Simulation summary

r2SCAN+rVV10 run on GeS2 (amorphous), reaction S-S + H2O → S-OH + H-S of one molecule with one S-S bond, at one 2.06 Å bond picked for a low transition state, with the attacked S bonded to 1 S and 1 Ge, and the leaving S to 1 S and 1 Ge at an angle of 100° to the bond, at the transition state (remark: a learned potential made the glass; other bonds change too; the highest of 2 saddles) finished: Bader charge on the attacked S atom = -0.11 e, q_Bader(leaving S) = -0.79 e, net atomic charge of the molecule's O from Bader analysis = -1.13 e, partial charge (Bader) on the transferred H = 0.59 e